Computed values

La2O (P4/mmm)
functional: r2SCAN
net moment: 0.0 μB/atom

SrCoN (P42/mmc)
functional: r2SCAN
net moment: 0.0 μB/atom

Sr5Bi2O2 (P4/mmm)
functional: r2SCAN+rVV10
net moment: 0.0 μB/atom

LaAgZnAs2 (P21/m)
functional: r2SCAN
net moment: 0.0 μB/atom

AlSiSe (R-3m)
functional: r2SCAN
net moment: 0.0 μB/atom

orthorhombic Cr2Mo3O12
functional: r2SCAN+U
net moment: 0.0 μB/atom

fluorite-type RaF2
functional: r2SCAN
net moment: 0.0 μB/atom

BaCaMgP2 (Cmc21)
functional: r2SCAN+rVV10
net moment: 0.0 μB/atom

Zr3NbSe8 (R-3m)
functional: r2SCAN+rVV10
net moment: 0.0 μB/atom

GeV2O6 (P-1)
functional: r2SCAN+U
remark: the magnetic order is undecided
net moment: 0.2 μB/atom

Sc2Ni2Sn (P4/mbm)
functional: r2SCAN
net moment: 0.0 μB/atom

Cd3TeS2 (Cc)
functional: r2SCAN+rVV10
net moment: 0.0 μB/atom

Ni3In2Se2 (R-3m)
functional: r2SCAN
remark: the magnetic order is undecided
net moment: 0.0 μB/atom

Ba2ZnO3 (Pnma)
functional: r2SCAN
net moment: 0.0 μB/atom

ZnIn2Te4 (I-4)
functional: HSE06+D3
net moment: 0.0 μB/atom

Sc4Al2O9 (P21/c)
functional: r2SCAN
net moment: 0.0 μB/atom